Simulation summary

a single Cu adatom on one layer of pseudomorphic Pt on Ru(0001) by transition-state theory on PBEsol with r²SCAN+rVV10's prefactor (remark: not checked against measurements; the added element's arrangement is assumed; only a scale, as the barrier is under 3 kT) → hop frequency per pathway in the easiest direction at 400 °C 2e+11 s⁻¹
single Mo atom adsorbed on TiN(111) with a complete O overlayer at the bulk-continuation N sites by transition-state theory on r²SCAN+rVV10 (remark: this method missed its lab check on barriers; an idealized termination) → hop frequency per pathway in the easiest direction at 25 °C 0.027 s⁻¹, hop frequency per pathway in the easiest direction at 100 °C 24 s⁻¹, hop frequency per pathway in the easiest direction at 250 °C 55000 s⁻¹, hop frequency per pathway in the easiest direction at 400 °C 4e+06 s⁻¹
single Ru adatom on W(110) with 0.25 ML Mg substituted into the top layer by transition-state theory on r²SCAN+rVV10 (remark: not checked against measurements; the added element's arrangement is assumed) → hop frequency per pathway in the easiest direction at 25 °C 1.3e-23 s⁻¹, hop frequency per pathway in the easiest direction at 100 °C 1.7e-16 s⁻¹, hop frequency per pathway in the easiest direction at 250 °C 2.3e-08 s⁻¹, hop frequency per pathway in the easiest direction at 400 °C 0.00073 s⁻¹
single Pt adatom on Ag_1ML/Pt(111) (pseudomorphic) by transition-state theory on PBEsol (remark: not checked against measurements; the added element's arrangement is assumed) → hop frequency per pathway in the easiest direction at 25 °C 4.7e+10 s⁻¹